monoclinic HfO2 [P21/c], Nb on Hf's site next to Si on Hf's site, charge -1, spin 1, about C1 symmetry, nucleus: Nb with 7 O at 2.10 to 2.31 Å, part of the defect and with the most spin by r²SCAN on HSE06 geometries (remark: transition-metal guests' couplings missed their lab check; the orbital term is left out, and may be large; in a test radical the isotropic part was over 25% off the all-electron value) → axial part (A∥ − A_iso)/2 of the niobium-93 hyperfine tensor -20.4 MHz
bare Si(111), with adatoms and rest atoms (2×2), recoil ejection of Si from the surface, kick along the outward normal to the Si atom, which has 4 Si-Si bonds to the surface and is outermost, 1.54 nm² cell at 0 K by r2SCAN meta-GGA → ⟨d(Si-Si)⟩ to the surface before the kick 2.45 angstrom
amorphous Ga-Zn oxide (Ga:Zn = 1:1), O atom (bonded to 2 Ga and 1 Zn; 2.87 Å from the defect) at interstitial H (charge +1; as a hydroxyl; nearest metals Ga at 2.4 Å, Zn at 2.4 Å, Ga at 3.0 Å, Zn at 3.1 Å and Zn at 3.5 Å) by r2SCAN meta-GGA (remark: such values missed their lab check; a learned potential made the glass) → ¹⁷O QCC (C_Q) 5.26 MHz, EFG tensor asymmetry 0.64
alpha-cristobalite SiO2 (101) surface carrying 4.9 × 10¹⁴ single silanols/cm², band of the umbrella of CH3 bonded to C (mixed with the C-C stretch of CH2 bonded to C and Ru; 4 modes per cell) at the reacting site after the step O-H* + Ru(EtCp)(dmpd) → O-Ru(dmpd)* + EtCpH (dmpd = 2,4-dimethylpentadienyl), 1.6 nm² cell by r²SCAN+rVV10 (remark: such values missed their lab check in r2SCAN+rVV10; the product may have lower forms) → harmonic frequency ω of the band's lowest-frequency mode 1381 cm⁻¹, harmonic wave number of the uppermost mode in the band 1405 cm⁻¹
the reaction AlI3* → AlI2* + I* on Al-terminated Al3Ta(110) precovered with 17.9 Ta per nm², 1.4 nm² cell by harmonic transition-state theory on r²SCAN+rVV10//rev-vdW-DF2 (remark: the same calculation in rev-vdW-DF2 missed its lab check on clean surfaces' barriers; an adsorbed state may be short-lived; it may split as it lands; may be too fast, as any rise to the separated fragments isn't counted; further bonds break past the saddle) → log10(k1/s⁻¹), forward step, T = 200 °C 11.8, log10(k1/s⁻¹), forward step, T = 300 °C 11.9, log10(k1/s⁻¹), forward step, T = 400 °C 12.0
MgZn7Se8 [F-43m], B_Se defect, an ordered alloy, on the 16e site with 4 Zn neighbours at a mean 2.47 Å by DD-RSH-CAM → B–Se nearest-neighbour bond length for charge +3 1.99 angstrom, displacement of B from the lattice site in charge state +3 2.44 angstrom, B–Zn nearest-neighbour bond length for charge 0 2.29 angstrom, displacement of B from the lattice site in charge state 0 0.00 angstrom, B–Zn nearest-neighbour bond length for charge -1 2.08 angstrom, displacement of B from the lattice site in charge state -1 0.14 angstrom
gas-phase ligand exchange between GeCl(CH3)3 and Al(CH3)3 to form Ge(CH3)4 and Al(CH3)2Cl by PW6B95-D3(BJ)//ωB97X-D3(BJ) (remark: not checked against measurements) → enthalpy of reaction at 298 K -64.0 kJ/mol
the reaction Si3H8* → SiH3SiH2SiH2* + H* on Ru/Si-terminated CsCl-type RuSi(110) precovered with 7.2 Cl per nm², 0.97 nm² cell by harmonic transition-state theory on optB88-vdW//rev-vdW-DF2 (remark: the same calculation in rev-vdW-DF2 missed its lab check on clean surfaces' barriers; the barrier may be too high, as the path starts above the reactants' lowest state; the saddle has no imaginary mode on a rigid slab; the surface itself rearranges; the layer rearranges into a higher form than its reference, and a lower one may exist; any barrier to entering the layer is left out; the saddle is mainly another motion than the bond's breaking) → log10(sr) at 300 °C, with sr the reactive sticking coefficient without blocking by the layer 0.0
bare tetragonal SrTiO3(001), TiO2-ended, ordered monolayer of the phosphonic acid C6H7O3P (R-PO(OH)2 → RPO3H* + H*, R = phenyl, H* on a surface anion) by optB88-vdW on rev-vdW-DF2 geometries (remark: this kind of calculation missed its lab check; at one density or more, not every molecule is bonded to the surface; at one density or more, protons moved, so the layer isn't quite the equation's product) → molecular areal density of lowest energy per molecule (candidates 2.2, 3.3 and 4.95) 3.30 molecules/nm²
an N dangling bond (backed by two Si) with S in place of the N near the interface of Si3N4 on Si(001), 0.4 Å into the amorphous Si3N4 from interface 1 by HSE06 hybrid DFT (remark: one site in one model; shallow levels aren't counted; its depth differs with its charge) → single stable charge state over the full range of EF in the Si gap 0.00 e
Al3Sc [Pm-3m], L12 structure, under a constant hydrostatic pressure of 4 GPa, in tension along [100], other stresses relaxed, stress and strain counted from the hydrostatic state by r2SCAN meta-GGA (remark: not checked against measurements; in r2SCAN an instability sets in before the peak) → ideal tensile strength (ITS, first local maximum in true stress) 23.3 GPa, engineering tensile strain at peak stress 30 %
amorphous In-Ga-Zn-O (In:Ga:Zn = 1:1:4), Zn atom (bonded to 4 O at 1.95 to 2.04 Å), defect-free, quenched sample 5 by r2SCAN meta-GGA (remark: such values missed their lab check; a learned potential made the glass; the sign means little, as η is near 1) → C_Q(⁶⁷Zn) -17.8 MHz, EFG tensor asymmetry 0.91
amorphous In-Ga-Zn oxide (In:Ga:Zn = 2:1:3), Ga atom (bonded to 4 O at 1.81 to 1.84 Å), defect-free, quenched sample 3 by r2SCAN meta-GGA (remark: such values missed their lab check; a learned potential made the glass) → ⁷¹Ga quadrupole coupling constant (C_Q) 9.5 MHz, EFG tensor asymmetry 0.88
interstitial H in a-InGaZnO4 at a reduced density of 5.53 g/cm³, mean over samples by DD-PBE0 + transition-state theory with r²SCAN prefactors (remark: a learned potential made the glass; the activation energy is too high, to judge by measurements) → log10 D (cm²/s) at 100 °C, q = +1 -18.9
AuAl2 [Fm-3m], Sc on Au's site, rich limits set by the pure elements or spontaneous vacancies, ignoring other compounds by optB86b-vdW on r²SCAN geometries (remark: not checked against measurements) → dissolution energy of Sc from bulk Sc (Au-rich) 2.96 eV, dissolution energy of Sc from bulk Sc (Al-rich) 1.64 eV
amorphous In-Ga-Zn-O (In:Ga:Zn = 3:1:1), random atom, defect-free by LAK ΔSCF on r²SCAN geometries (remark: not checked against measurements; a learned potential made the glass) → site-averaged In 3d CLS (16 sites, site BE minus mean In BE in the defect-free film) 0.02 eV, In 3d BE shift vs. the defect-free film's In mean (lowest of 16 sites) -0.38 eV, In 3d core-level binding energy shift relative to the In average in the defect-free film (maximum over 16 sites) 0.45 eV, 1σ scatter in ΔEB(In 3d) over 16 sites 0.26 eV, site-averaged In 3d CLS in 5-fold oxygen coordination (9 sites, site BE minus mean In BE in the defect-free film) 0.14 eV, site-averaged In 3d CLS in 6-fold oxygen coordination (7 sites, site BE minus mean In BE in the defect-free film) -0.12 eV
amorphous In-Ga-Zn-O (In:Ga:Zn = 1:2:1), Ga atom (bonded to 4 O; 3.98 Å from the defect) at an O vacancy holding one H (charge -1; as H on metal; the missing O was bonded to 1 In and 2 Ga; nearest metals Ga at 1.9 Å, In at 2.0 Å, Ga at 2.5 Å, Zn at 2.7 Å and In at 3.1 Å) by HSE06 on r²SCAN geometries (remark: such values missed their lab check; a learned potential made the glass; metals trap two of the electrons, and in HSE06 such forms are almost never as stable as charge +1; includes a lasting rearrangement of the glass) → ⁷¹Ga quadrupole coupling constant (C_Q) -12.3 MHz
ZrN [Fm-3m], Mg in solid solution, rich limits set by the pure elements or spontaneous vacancies, ignoring other compounds by PBEsol on r²SCAN geometries (remark: the same calculation in r2SCAN missed its lab check) → activation energy for Zr-vacancy-mediated diffusion at equilibrium under Zr-rich conditions, referenced to the most stable site 7.19 eV, Q (V_Zr mechanism, equilibrium, N-rich, from the most stable site) 4.22 eV
excess bromine atom in a-Ru50Ta50, mean over cells, no tunneling by r²SCAN + harmonic transition-state theory (remark: not checked against measurements; a site's energy may be too low, if the glass itself settled; a most stable site has a host atom moved to another place, and a lower one may have been missed; the chain of hops may not join up in DFT; for H in metallic glasses such barriers are mostly above the measured ones; a learned potential made the glass; may be off by several orders of magnitude) → log10 diffusivity (m²/s, 25 °C) -52.2, log10 diffusivity (m²/s, 100 °C) -43.1, log10 diffusivity (m²/s, 400 °C) -27.1
amorphous In-Ga-Zn-O (In:Ga:Zn = 1:1:2), Zn atom (bonded to 4 O; 3.72 Å from the defect) at an O vacancy holding one H (charge -1; as H on metal; the missing O was bonded to 2 Ga and 1 Zn; nearest metals Ga at 1.5 Å, Ga at 1.7 Å, Zn at 2.1 Å, Zn at 3.2 Å and Zn at 3.4 Å) by LAK on r²SCAN geometries (remark: such values missed their lab check; a learned potential made the glass; metals trap two of the electrons, and in HSE06 such forms are almost never as stable as charge +1) → C_Q(⁶⁷Zn) -14.1 MHz
ferroelectric orthorhombic ZrO2 (space group Pca21) with 3.12% of the anion sites occupied by N and 3.12% by Cl, stress-free, Zr32O60N2Cl2 cell, uniform polarization reversal with oxygen crossing the cation planes, through Pbcm by r2SCAN meta-GGA (remark: not checked against measurements) → energy barrier for polarization reversal 119.5 meV per formula unit, relative energy of the reversed state (initial state = 0, dopants not redistributed) 5.7 meV per formula unit, half the switched polarization along c 63.9 μC/cm²
rhombohedral MoS2, Ar_i defect by r²SCAN+rVV10 with HSE06 band edges (remark: a lower state may be missing) → only stable charge state q 0.00 e
the reaction N2H4* → 2 NH2* on Mo(110) precovered with 4.5 N(CH3)2 per nm², 1.12 nm² cell by optB88-vdW//rev-vdW-DF2 (remark: the same calculation in rev-vdW-DF2 missed its lab check on clean surfaces' barriers; the barrier may be too high, as the path starts above the reactants' lowest state; the layer rearranges into a higher form than its reference, and a lower one may exist; any barrier to entering the layer is left out) → Ea,app (from the gas-phase reactant) 0.05 eV
a free-standing (100) film of 6 cation layers cut from polar orthorhombic (Pca21) ZrO2, polar axis c, 1×2 cell, bare, doped with 1 Zn for Zr and 1 O vacancy per 51 Å² cell, dopants in the outermost cation layer by r²SCAN+rVV10 (remark: not checked against measurements) → energy of solution with wurtzite ZnO as reactant and monoclinic ZrO2 as product 0.068 eV per Zn, change in vacuum-level offset upon doping (face nearer the dopants minus far face) 0.06 eV